Computed values

W2Au10Zn3Pd (space group No. 38)
functional: MACE-MPA-0 (machine-learned potential)
ΔH_f: 0.17 eV per atom

ordered Mg0.5Zn0.5S (space group No. 31)
functional: r2SCAN meta-GGA
ΔH_f: -1.32 eV per atom

CsRbK2Ca4Sb4 (space group No. 107)
functional: rSCAN
remark: doubtful: it includes the strain energy of another functional's geometry
ΔH_f: -0.97 eV per atom

IrIn3 (space group No. 63)
functional: r2SCAN meta-GGA
ΔH_f: -0.24 eV per atom

Li2Ba2BiSb (space group No. 74)
functional: HSE06 hybrid DFT
ΔH_f: -1.05 eV per atom

MgAlGaO4 (space group Imma)
functional: SevenNet-l3i5 (machine-learned potential)
ΔH_f: -2.55 eV per atom

Zr5NbAu2 (space group P-4m2)
functional: OFR2
ΔH_f: -0.34 eV per atom

Li2SnS3 (space group No. 36)
functional: MACE-MPA-0+D3(BJ) (machine-learned potential)
ΔH_f: -1.01 eV per atom

Mn3Ga4 (space group No. 166)
functional: PET-OMat-S (machine-learned potential)
ΔH_f: -0.09 eV per atom

Hf4GeC2Bi (space group No. 187)
functional: r²SCAN+SOC
remark: doubtful: it includes the strain energy of another functional's geometry
ΔH_f: -0.78 eV per atom

NbRh (space group No. 11)
functional: PET-OMAD-S (machine-learned potential)
ΔH_f: -0.43 eV per atom

TaPt2 (space group No. 62)
functional: HSE06 hybrid DFT
remark: doubtful: it includes the strain energy of another functional's geometry
ΔH_f: -0.88 eV per atom

Pd8AuIn2 (space group No. 71)
functional: r2SCAN meta-GGA
ΔH_f: -0.32 eV per atom

Mg2AgInSe4 (space group Cm)
functional: PET-OMAD-S (machine-learned potential)
ΔH_f: -0.77 eV per atom

ordered Ba0.25Sr0.75O (space group No. 38)
functional: DFT (PBEsol)
remark: doubtful: two programs disagree under PBEsol
ΔH_f: -2.63 eV per atom

Ru3PtNi2 (space group No. 51)
functional: r2SCAN meta-GGA
ΔH_f: 0.18 eV per atom

TiTaC (space group No. 156)
functional: WC
remark: doubtful: it includes the strain energy of another functional's geometry
ΔH_f: -0.64 eV per atom

Nb3VO10 (space group No. 1)
functional: DFT (PBEsol)
remark: doubtful: it relaxed to a cell whose proportions differ from the given one's by over 8%
ΔH_f: -2.61 eV per atom

Ti6Ir7Al16 (space group Fm-3m)
functional: r2SCAN meta-GGA
ΔH_f: -0.84 eV per atom

Cd4OSe3 (space group No. 31)
functional: DFT (PBEsol)
ΔH_f: -0.65 eV per atom

Ba2SiGe3 (space group Imm2)
functional: DFT (PBEsol)
ΔH_f: -0.48 eV per atom

Ti4Ru2Ir (space group P-1)
functional: HSE06 hybrid DFT
remark: doubtful: it includes the strain energy of another functional's geometry
ΔH_f: -0.89 eV per atom

ullmannite-type IrSbSe
functional: r2SCAN meta-GGA
ΔH_f: -0.56 eV per atom

Au3Sb2 (space group P-3m1)
functional: DFT (PBEsol)
ΔH_f: 0.03 eV per atom